First-principles data

According to r2SCAN, a P interstitial in zinc-blende InP (charge -1, C2 symmetry, further mode above the host's phonon bands: the highest of 3, largest on a P with 4 In as neighbours) (remark: may depend on the cell's size and k-points) has a harmonic vibrational wavenumber of 363 cm⁻¹.
According to HSE06 at r2SCAN's lattice, a vacancy of O next to interstitial H in cubic Sc2O3 (space group Ia-3) (charge -1, C1 symmetry, local vibrational mode: the 2nd highest of 3) has a harmonic frequency calculated in the 80-atom host supercell with one k-point of 1083 cm⁻¹.
At the r2SCAN+rVV10 level, the band of the scissor of NH2 bonded to Mo and N (one mode per cell) at the reacting site after the step N2H4 → NHNH2* + H* (N2H4 dissociates at a bond to H) on Mo(110)-(2×1)-O with O in threefold hollows at half-monolayer coverage (slab model with a cell area of 1.1 nm²) (remark: such values missed their lab check in r2SCAN+rVV10; the product may have lower forms) shows an ω_harm of 1607 cm⁻¹ and a harmonic frequency with H replaced by D of 1184 cm⁻¹.
At the r2SCAN+rVV10 level, a gain peak (mostly the C-O stretch of CO bonded to Ru) in the infrared difference spectrum (after less before, reacting groups only, field normal to the surface, 20 cm-1 line width) of the step W(CO)6 → W(CO)5* + CO* on bare Ru(0001) (1.0 nm² cell) (remark: such values missed their lab check in r2SCAN+rVV10; the product may have lower forms) shows an ω_harm of 2013 cm⁻¹.
At the r2SCAN+rVV10 level, a loss peak (mostly the Si-H stretch of SiH bonded to three Si) in the infrared difference spectrum (after less before, reacting groups only, field normal to the surface, 20 cm-1 line width) of the step AsH3(g) → AsH2* + H* (at two bonded surface atoms (bare Ge and bare Ge)) on Si(110) with adsorbed H covering the rest of the surface (slab model with a cell area of 1.3 nm²) (remark: the product may have lower forms) shows an ω_harm of 2139 cm⁻¹.
According to PBEsol, the band of the antisymmetric Hf-O stretch of O bonded to three Hf (mixed with the antisymmetric Hf-O stretch of O bonded to two Hf; the highest in wavenumber of 3 such; one mode per cell) at the reacting site after the step O-H* + (O)2HfCl2* → (O)3HfCl* + HCl (earlier: HfCl4 binds at O-H and loses Cl as HCl, then the grafted group loses Cl as HCl to another O-H; one surface proton had also moved) on hydroxyl-covered monoclinic HfO2(001) with 7.6 bridged OH groups per nm² (slab model with a cell area of 1.1 nm²) (remark: such values missed their lab check in r2SCAN+rVV10; the product may have lower forms) has an ω_harm of 715 cm⁻¹.
According to HSE06 at r2SCAN's lattice, interstitial N in zinc-blende GaAs (space group F-43m, No. 216) (charge -1, Cs symmetry, local vibrational mode: the 3rd highest of 3, mostly of atoms other than the defect's N) (remark: may lie within the host's longitudinal optical band) has a harmonic frequency calculated in the 64-atom host supercell with one k-point of 307 cm⁻¹.
According to rev-vdW-DF2, the band of the bend of OH bonded to La and Si (mixed with the Si-O stretch of OH bonded to La and Si; the 3rd highest in wavenumber of 3 such; one mode per cell) at the reacting site before the step La-O-H* + Hf(NMe2)4 → La-O-Hf(NMe2)3* + HNMe2 (earlier: LaCp3 binds at O-H and loses Cp as CpH, then H2O replaces the grafted group's Cp with OH, releasing CpH (twice)) on (101) surface of α-cristobalite SiO2 with 4.9 Q³ silanols/nm² (slab model with a cell area of 1.6 nm²) (remark: such values missed their lab check in r2SCAN+rVV10; other bonds also changed, which the equation doesn't show) has an ω_harm of 909 cm⁻¹.
At the PBEsol at r2SCAN's lattice level, Al on Zr's site next to N on O's site in HfZrO4 (space group Pc) (polar orthorhombic phase, Hf and Zr in alternate (001) planes, charge +1, at a 3-fold site of O, C1 symmetry, local vibrational mode: the only one, mainly a stretch of O-N) (remark: its lab check passed, but had no case like this) shows a harmonic vibrational wavenumber of 942 cm⁻¹.
According to PBEsol, the band of the O-H stretch of OH bonded to Al (one mode per cell) at the reacting site after the step O-AlMe(OiPr)* + H2O → O-Al(OH)(OiPr)* + CH4 (earlier: AlMe2(OiPr) monomer binds at O-H and loses Me as CH4) on amorphous InGaZnO4 slab bearing 6.9 OH per square nanometer of surface (slab model with a cell area of 1.2 nm²) (remark: such values missed their lab check in r2SCAN+rVV10; one small patch, and a learned potential made the glass; the product may have lower forms) has an ω_harm of 3804 cm⁻¹.
According to HSE06 at r2SCAN's lattice, the complex formed by interstitial H and a Si atom occupying an Y lattice site in cubic Y2O3 (charge 0, C3 symmetry, local vibrational mode: the highest of 4, mainly a stretch of Si-H) (remark: the structure may be metastable in r2SCAN) has a harmonic vibrational wavenumber of 2349 cm⁻¹.
At the PBEsol at r2SCAN's lattice level, the complex formed by a N atom occupying an O lattice site and a La atom occupying a Zr lattice site in baddeleyite (ZrO2) (charge 0, at a 4-fold site of O, C1 symmetry, local vibrational mode: the only one, mainly a stretch of O-N) (remark: its lab check passed, but had no case like this; may lie within the host's longitudinal optical band) shows a harmonic vibrational wavenumber of 841 cm⁻¹.
According to r2SCAN+rVV10, the band of the skeletal bend at N bonded to two C and two W (mixed with the antisymmetric W-N stretch of N bonded to two C and two W; the lower in wavenumber of 2 such; one mode per cell) at the reacting site after the step SiMe3(NMe2) → SiMe3* + NMe2* on W(110)-(2×1)-O with O in threefold hollows at half-monolayer coverage (slab model with a cell area of 1.1 nm²) (remark: such values missed their lab check in r2SCAN+rVV10; the product may have lower forms) has an ω_harm of 461 cm⁻¹ and a harmonic frequency with H replaced by D of 409 cm⁻¹.
According to PBEsol, the band of the wag of NH2 bonded to Hf and Si (the higher in wavenumber of 2 such; one mode per cell) at the reacting site after the step N-H* + N-Hf(NH2)3* → (N)2Hf(NH2)2* + NH3 (earlier: HfCl4 binds at N-H and loses Cl as HCl, then NH3 replaces the grafted group's Cl with NH2, releasing HCl (three times)) on β-phase Si3N4 (0001) surface with areal densities of 6.0 NH2/nm² and 6.0 NH/nm² (slab model with a cell area of 1.5 nm²) (remark: such values missed their lab check in r2SCAN+rVV10; the product may have lower forms) has an ω_harm of 844 cm⁻¹.
At the HSE06 at r2SCAN's lattice level, the complex formed by interstitial H and a Mg atom occupying a Ga lattice site in cubic GaP (charge 0, Cs symmetry, local vibrational mode: the highest of 6, mainly a stretch of P-H) (remark: the cell may be too small; rough, as the stretch pulls hard on its neighbours) shows a harmonic frequency calculated in the 64-atom host supercell with one k-point of 2487 cm⁻¹.
At the r2SCAN+rVV10 level, the band of the antisymmetric C-H stretch of CH3 bonded to N (mixed with the antisymmetric C-H stretch of CH3 bonded to Si; the higher in wavenumber of 2 such; 2 modes per cell) at the reacting site after the step SiMe2(NMe2)2 → SiMe2(NMe2)* + NMe2* on clean α-Al2O3(0001) surface (slab model with a cell area of 1.4 nm²) (remark: such values missed their lab check in r2SCAN+rVV10; other bonds also changed, which the equation doesn't show; the product may have lower forms) shows an intensity-weighted harmonic frequency ΣI_iω_i/ΣI_i of 3129 cm⁻¹, a Morse-corrected vibrational frequency of 2999 cm⁻¹ and a harmonic frequency with H replaced by D of 2320 cm⁻¹.